First-principles data

According to DFT-r2SCAN, a Zn atom (bonded to 5 O; 2.68 Å from the defect) at interstitial H (charge -1; as a hydroxyl; nearest metals Zn at 2.5 Å, Zn at 2.6 Å, Zn at 2.7 Å, In at 2.8 Å and Zn at 3.0 Å) in amorphous In-Zn-O with In:Zn = 1:1 (remark: not checked against measurements; a learned potential made the glass; it may ionize in a larger cell; metals trap two of the electrons, and in HSE06 such forms are almost never as stable as charge +1; includes a lasting rearrangement of the glass; without the cell's charged background, about 0.2 eV higher per unit of positive charge; with the core hole its sign may differ) has an initial-state Zn 1s binding-energy shift (relative to its element's mean in the defect-free film) of -0.02 eV and an initial-state Zn 1s binding-energy shift (relative to the same atom without the defect) of -0.24 eV. At the RPBE level, regular zinc-oxygen bond near the interface of amorphous HfO2 on amorphous InGa3Zn2O8 (0.3 Å into the amorphous HfO2 from interface 1, total charge 0, reaction: Zn-O + H2O → Zn-OH + H-O) (remark: one path at one site in one model; not checked against measurements) shows an energy of the initial state relative to the neutral site alone and H2O in the gas of 0.87 eV, an energy of the transition state relative to the neutral site alone and H2O in the gas of 1.91 eV and an energy of the final state relative to the neutral site alone and H2O in the gas of 1.05 eV. According to TASK, Ta2N (P-3m1) (remark: not checked against measurements) has a product ρλ of resistivity and mean free path (constant mean free path, along a) of 11.4 ×10⁻¹⁶ Ω m², a product ρλ of resistivity and mean free path (constant mean free path, along c) of 7.30 ×10⁻¹⁶ Ω m² and a product ρλ of resistivity and mean free path (constant mean free path, averaged over directions) of 9.62 ×10⁻¹⁶ Ω m². At the PBE0-D3(BJ) level, the gas-phase reaction ZrCp(OH)3 → ZrCp(OH)2 + OH (remark: not checked against measurements) shows a bond dissociation enthalpy at 298 K of 475.3 kJ/mol and a reaction entropy at 298 K and 1 bar of 122 J/(mol K). According to TASK on r2SCAN+rVV10 geometries, Nb-doped 2H-MoSe2 (P63/mmc) with 4.17% of Mo sites substituted (6.7×10²⁰ cm⁻³) (bulk layered material, ordered neutral dopants, lattice constants fixed at pristine r2SCAN+rVV10 values, SOC neglected) (remark: the same calculation in HSE06 missed its lab check; the sampled k-points may miss some valleys) has an optical effective mass (undoped host with as many holes in jellium) of 0.951 m_e and a unscreened plasma energy (undoped host with as many holes in jellium) of 0.988 eV. According to transition-state theory on ωB97M-V//r2SCAN+rVV10, the reaction Ru(tmm)(CO)3 → Ru(tmm)(CO)2* + CO (Ru(tmm)(CO)3 = tricarbonyl(trimethylenemethane)ruthenium) at a full inhibitor layer of acetic acid (bound by AcOH + OH* → C2H3O2* + H2O; 0.7 per nm²) on methyl-functionalized amorphous SiO2 (model of SiOCH) with 2.8 Si-CH3/nm² and 1.4 OH/nm² (supercell area 1.45 nm², p_gas = 10 Pa) (remark: not checked against measurements; an unconfirmed saddle; one patch of a glass that a learned potential made; the slab may have a lower form; with estimated vibrations) has a Arrhenius activation energy of the reaction from the adsorbed state (250 °C) of 1.56 eV, a log10 of the rate constant of the reaction from the adsorbed state in s⁻¹ (250 °C) of -1.9, a log10 of the reverse rate constant in s⁻¹ (250 °C) of 8.5 and a log10 of the reaction probability per collision (250 °C) of -15.2. At the DFT (LDA) level, Al0.75Sc0.25N (wurtzite), Ga content 25% of cation sites (fully relaxed, single Al24Sc12Ga12N48 SQS) (remark: the same calculation in r2SCAN+rVV10 missed its lab check) shows an electromechanical coupling kt² of 13.4 %. At the r2SCAN+rVV10 level, Ti(NMe2)4 adsorbed on Si(100)-(2×1), with one F on each dimer atom (coverage 0.85 per nm², reacted: split into TiC6H18N3F (with F from the surface, unbound) and C2H6N (on Si), 1 Ti-N bond opened) (remark: not checked against measurements; other products may be lower) shows a reactive adsorption energy from the gas (negative if exothermic) of -1.77 eV. At the ωB97M-V//PBE0-D3(BJ) in PySCF level, the gas-phase reaction AlMe2(tBu) → AlHMe2 + Me2C=CH2 (remark: this method missed its lab check) shows an activation enthalpy at 298 K (one step) of 127.1 kJ/mol. At the r2SCAN with HSE06 band edges level, Bi on Pb's site in tetragonal PbTiO3 (P4mm) (remark: a further charge may be stable; this method missed its lab check) shows a highest stable charge of 1 e and a lowest stable charge of 0.00 e. According to DFT-r2SCAN, an O atom (bonded to 1 Ga and 2 Zn; 3.67 Å from the defect) at an O vacancy (charge 0; the missing O was bonded to 2 In and 2 Zn; nearest metals Zn at 1.7 Å, Zn at 1.8 Å, In at 2.4 Å, In at 2.7 Å and Zn at 2.7 Å) in amorphous indium gallium zinc oxide with an atomic ratio of In:Ga:Zn = 5:1:3 (remark: not checked against measurements; a learned potential made the glass; with the core hole its sign may differ) has an initial-state O 1s binding-energy shift (relative to its element's mean in the defect-free film) of -0.65 eV and an initial-state O 1s binding-energy shift (relative to the same atom without the defect) of -0.03 eV. At the LAK on r2SCAN geometries level, an O atom (bonded to 4 In; 3.94 Å from the defect) at an O vacancy holding two H (charge 0; as two H on metals; the missing O was bonded to 2 In, 1 Ga and 1 Zn; nearest metals Zn at 1.9 Å, Ga at 2.1 Å, In at 2.5 Å, In at 3.1 Å and In at 3.6 Å) in amorphous indium gallium zinc oxide with an atomic ratio of In:Ga:Zn = 3:2:1 (remark: such values missed their lab check; a learned potential made the glass) shows a quadrupole coupling C_Q of ¹⁷O of -2.06 MHz. At the transition-state theory on r2SCAN+rVV10 (no better than guessing on published processes) level, the initial uptake of tricarbonyl(trimethylenemethane)ruthenium after the inhibitor butylphosphonic acid (100 Pa; a layer with a one-molecule gap in each cell wherever it stays) on bare TiN(100) versus amorphous SiO2 with 4.1 OH per nm² (precursor at 10 Pa) (remark: this method missed its lab check on sticking probabilities; first steps on ideal surfaces, not a film's selectivity; one patch of a glass that a learned potential made; the reference surface relaxed to a lower form; the slab has a lower form; this approach missed its lab check on selectivity; uptake on SiO2 may be too high; uptake on TiN(100) may be too low) shows a log10 of the uptake rate on TiN(100) over that on SiO2 (150 °C) of -27.9, a log10 of the uptake rate on TiN(100) over that on SiO2 (250 °C) of -22.7 and a log10 of the uptake rate on TiN(100) over that on SiO2 (350 °C) of -19.2. At the RPBE//rev-vdW-DF2 level, TiH(NH)(a) → TiH(a) + NH(a), TiN(100), N/Ti termination shows an activation barrier from the adsorbed reactant of 2.32 eV. According to LDA + Kubo-Greenwood on PBEsol geometries, a random distribution of silicon vacancies in orthorhombic ZrSi2 (Cmcm, no. 63) (9% of Si sites, equivalent to 5.9 per 100 total lattice sites, no thermal vibrations, isotropic average) (remark: not checked against measurements) has a residual resistivity of 195 μΩ cm and a residual resistivity per defect concentration of 33 μΩ cm per % of sites. According to DFT-r2SCAN, an O atom (bonded to 3 In and 1 Ga; 3.83 Å from the defect) at an O vacancy holding two H (charge +2; as one H on metal and a hydroxyl; the missing O was bonded to 4 In; nearest metals In at 2.1 Å, In at 2.3 Å, In at 2.6 Å, In at 2.6 Å and In at 3.3 Å) in amorphous indium gallium zinc oxide with an atomic ratio of In:Ga:Zn = 4:2:3 (remark: not checked against measurements; a learned potential made the glass; without the cell's charged background, about 0.2 eV higher per unit of positive charge; with the core hole its sign may differ) has an initial-state O 1s binding-energy shift (relative to its element's mean in the defect-free film) of -0.13 eV and an initial-state O 1s binding-energy shift (relative to the same atom without the defect) of -0.02 eV. At the RPBE on rescaled r2SCAN geometries level, a free-standing [100] nanowire (d = 1.2 nm) of tetragonal TaP (I4_1md, no. 109) (modeled as a periodic Ta12P12 cell of 24 atoms) (remark: this method missed its lab check on elements' work functions) shows a work function of 4.22 eV. At the DFT-r2SCAN level, an O vacancy with 2 N in place of 2 O beside it near the interface of amorphous Al2O3 on amorphous InGaZn4O7 (0.2 Å into the amorphous Al2O3 from interface 1) (remark: one site in one model; the glass itself may hold the carrier; includes a wider rearrangement of the stack; the same calculation in HSE06 missed its lab check) shows a transition level above valence band of amorphous InGaZn4O7 (+3/+2) of 0.68 eV and a transition level above valence band of amorphous InGaZn4O7 (+2/0) of 1.00 eV. According to r2SCAN+SOC, rhodplumsite (Rh3Pb2S2) (at the r2SCAN equilibrium geometry) has a product ρλ of resistivity and mean free path (constant mean free path, along a) of 21.3 ×10⁻¹⁶ Ω m², a product ρλ of resistivity and mean free path (constant mean free path, along c) of 25.4 ×10⁻¹⁶ Ω m² and a product ρλ of resistivity and mean free path (constant mean free path, from the conductivity's mean over directions) of 22.5 ×10⁻¹⁶ Ω m². At the PBE0-D3(BJ) level, the gas-phase reaction SiF3(OSiH3) → SiF3 + OSiH3 shows a Si-O distance to the leaving ligand in the reactant of 1.584 Å, a total Wiberg-Mayer bond order to the leaving ligand of 0.83, a relaxed force constant of the bond that breaks of 582 N/m, a Bader charge on the leaving ligand in the reactant of -0.80 e and an electronic dissociation energy to unrelaxed fragments of 588 kJ/mol. At the DFT (LDA) level, tetragonal HfO2 in P42/nmc with Si on 12.5% of cation sites, dopants filling adjacent cation planes in sequence, normal to c of the polar phase (supercell of Hf28Si4O64, σij = 0 for all components) (remark: the same calculation in r2SCAN+rVV10 missed its lab check; the tetragonal cell is distorted, and is tetragonal only on average; the atoms moved further after the cell was relaxed, which leaves some stress) shows a mean static permittivity (at fixed strain) of 30.9, a lowest principal static permittivity (at fixed strain) of 18.6, a middle principal static permittivity (at fixed strain) of 33.5 and a highest principal static permittivity (at fixed strain) of 40.8. According to ωB97M-V//ωB97X-D3(BJ), the gas-phase dissociation n-C3F7OCH3⁻ (in loosely held pieces) → C2F5 + CH3OCF2⁻ (rearranged) (parent molecule: heptafluoropropyl methyl ether) (remark: not checked against measurements) has a dissociation energy at 0 K of 0.79 eV. At the RPBE//rev-vdW-DF2 level, the reaction CH3OH* → CH3* + OH* on Mo(110) precovered with 7.1 F per nm² (1.12 nm² cell) (remark: the layer rearranges into a higher form than its reference, and a lower one may exist; the barrier may be too high, as the path starts above the reactants' lowest state) shows a reverse activation barrier from the separately adsorbed products of 2.11 eV. According to LAK on r2SCAN geometries, an O atom (neighbours Ga at 1.83 Å (which has 4 O), In at 2.10 Å (3 O), In at 2.32 Å (5 O); 3.21 Å from the defect) at an O vacancy (charge +1; the missing O was bonded to 2 In and 1 Ga; nearest metals In at 1.5 Å, Ga at 2.6 Å, In at 2.7 Å, Zn at 3.2 Å and In at 4.7 Å) in amorphous indium gallium zinc oxide with an atomic ratio of In:Ga:Zn = 4:1:1 (remark: a learned potential made the glass; this form is never the stable one in HSE06) has a net s spin on the atom (in its PAW sphere) of 0.005 electrons and a net p spin on the atom (in its PAW sphere) of 0.059 electrons. According to B3LYP-D4/C-PCM, the third transition state in the aqueous cleavage of the Si-Si bond of Si(OH)2-Si on an edge of a ten-atom cage cut from silicon and capped with H, as on a (100) face (a cluster model of silicon) by F⁻ (3 further explicit waters, etchant at 1 mol/L, associative path; at this point: H transfer) has a Si-Si distance (bond to the leaving group) of 4.163 Å and a magnitude of the imaginary frequency of 1216 cm-1. According to ωB97X-D3(BJ), the transition state of the gas-phase insertion TiF4 + SiCl2 → Ti(SiCl2F)F3 (singlet path) has a magnitude of the imaginary frequency of 257 cm-1 and a total Hirshfeld charge on the first reactant's atoms of -0.10 e. According to r2SCAN+rVV10, monoclinic (P21/c) Hf0.5Zr0.5O2 with Ba on 6.25% of the cation sites and compensating vacancies on 3.12% of the O sites (stress-free, one quasi-random Hf15Zr15Ba2O62 cell) (remark: not checked against measurements) has a shortest edge of the pseudocubic cell of 5.091 Å, a middle edge of the pseudocubic cell of 5.270 Å and a longest edge of the pseudocubic cell of 5.282 Å. At the r2SCAN+rVV10 level, HfO2 in the tetragonal P42/nmc phase with 12.5% titanium substitution on the cation sublattice (in-plane cell vectors of the polar phase's (001) plane scaled by 0% biaxial strain, own orientation of lowest energy, one special quasi-random Hf28Ti4O64 cell) (remark: the tetragonal cell is distorted, and is tetragonal only on average) shows a mean Bader charge of Ti of 2.34 e, a mean Bader charge of Hf of 2.73 e and a mean Bader charge of O of -1.34 e. According to rev-vdW-DF2, Mg substituting for one Al atom at a depth of 2.1 Å in Al/Co-terminated CoAl(110) has a height of Mg above the clean surface's top atoms of -2.10 Å, a displacement of Mg from the lattice site of 0.02 Å, a distance from Mg to the nearest Co of 2.46 Å, a distance from Mg to the nearest Al of 2.83 Å, a Bader charge of Mg of 1.49 e and a largest displacement of a host atom of 0.10 Å. At the HSE06 (relaxed in HSE06) level, the O-site F dopant in low-density a-InGaZnO4 (5.53 g/cc) (remark: a learned potential made the glass; not checked against measurements; some of its traps are shallow in r2SCAN, and may ionise in a larger cell) shows a standard deviation over sites of the transition level (+1/-1) of 0.26 eV. At the rev-vdW-DF2 level, the reaction CF3C(O)2CHC(CF3)O* → hfac* + O* on Ir(211) (hfac: hexafluoroacetylacetonate) shows a C-O distance in the transition state (breaking bond) of 2.00 Å, a magnitude of the transition state's imaginary frequency (rigid slab) of 195 cm-1, a net Bader charge on the adsorbate in the transition state of -1.45 e and a zero-point correction to the forward barrier of -0.03 eV. According to ωB97M-V/C-PCM//B3LYP-D4, Si–N bond cleavage by H3PO4 together with H3O⁺ in the silicon nitride cluster model Si(NH2)3-N(SiH3)2 in aqueous solution (associative mechanism, 3 additional explicit waters, preformed etchant complex at 1 mol/L) (remark: this method missed its lab check; probably overstates the barrier, as another protonated group would leave first; ωB97M-V's Si-N barriers are far below those from measured etch rates) has a Gibbs energy barrier at 25 °C (largest rise from the reactants or any minimum reached first) of 73.2 kJ/mol and a log10 of the Eyring rate per bond in s⁻¹ (25 °C, 1 mol/L of preassociated etchant) of 0.0.